Crystal	Symmetry	Case	Theory	Remark	Result
CrFeGa2	#123	uniaxial strain ε = +1.6% along [110]	DFT (PBE)	-	a 3.007 Å; c-axis length 5.962 Å; mass per unit volume 7.617 g cm⁻³; mean NN distance 2.549 Å; shortest Cr–neighbor distance in the first coordination shell 2.661 Å; distance from Cr to its farthest first-shell neighbor 3.007 Å
Lu2Sc2InGa2N7	Imm2	-	PET-OMAD-S (machine-learned potential)	without LO-TO splitting	highest-frequency Γ mode without LO–TO splitting 628 1/cm